Calculated properties

- InGaZnO₄ (amorphous), O atom (neighbours Ga at 1.84 Å (which has 4 O), Ga at 1.97 Å (5 O), In at 2.28 Å (5 O), In at 2.45 Å (6 O); 2.19 Å from the defect) at an O vacancy (charge +1; the missing O was bonded to 1 In, 1 Ga and 1 Zn; nearest metals In at 1.9 Å, Zn at 2.1 Å, Ga at 2.3 Å, In at 3.0 Å and In at 3.4 Å): LAK on r2SCAN geometries (remark: a learned potential made the glass; it may ionize in a larger cell; this form is never the stable one in HSE06) spin-up minus spin-down s-electron count in the atomic PAW sphere 0.012 electrons, p-projected spin density integrated over the atomic PAW sphere 0.070 electrons
- Ga₂O₃ (amorphous), Ga atom (neighbours O at 1.85, 1.85, 1.92, 1.93 and 2.14 Å; nearest metal Ga at 2.93 Å; 4.98 Å from the defect) at an O vacancy holding one H (charge 0; as H on metal; the missing O was bonded to 3 Ga; nearest metals Ga at 1.7 Å, Ga at 1.8 Å, Ga at 1.9 Å, Ga at 3.3 Å and Ga at 3.3 Å): LAK on r2SCAN geometries (remark: a learned potential made the glass; this form is never the stable one in HSE06) spin-up minus spin-down s-electron count in the atomic PAW sphere 0.003 electrons, p-projected spin density integrated over the atomic PAW sphere 0.002 electrons, local d spin magnetization in the PAW sphere 0.001 electrons
- amorphous mixed oxide of indium, gallium and zinc in the atomic proportions 1:3:2, In atom (neighbours O at 2.10, 2.19, 2.24, 2.26 and 2.60 Å; nearest metal Ga at 2.99 Å; 2.18 Å from the defect) at an O vacancy holding one H (charge 0; as H on metal; the missing O was bonded to 1 In and 3 Ga; nearest metals Ga at 1.7 Å, In at 2.2 Å, Ga at 2.3 Å, Ga at 2.4 Å and Ga at 3.0 Å): LAK on r2SCAN geometries (remark: a learned potential made the glass; this form is never the stable one in HSE06) spin-up minus spin-down s-electron count in the atomic PAW sphere 0.054 electrons, p-projected spin density integrated over the atomic PAW sphere 0.056 electrons, local d spin magnetization in the PAW sphere 0.011 electrons
- amorphous mixed oxide of indium, gallium and zinc in the atomic proportions 1:3:6, Ga atom (neighbours O at 1.86, 1.89 and 1.90 Å; nearest metal Ga at 2.65 Å; 1.73 Å from the defect) at an O vacancy holding one H (charge 0; as H on metal; the missing O was bonded to 1 In, 2 Ga and 1 Zn; nearest metals Ga at 1.7 Å, Ga at 1.9 Å, Zn at 1.9 Å, In at 2.6 Å and Ga at 3.2 Å): DFT (r2SCAN) (remark: a learned potential made the glass; this form is never the stable one in HSE06) spin-up minus spin-down s-electron count in the atomic PAW sphere 0.067 electrons, p-projected spin density integrated over the atomic PAW sphere 0.067 electrons, local d spin magnetization in the PAW sphere 0.012 electrons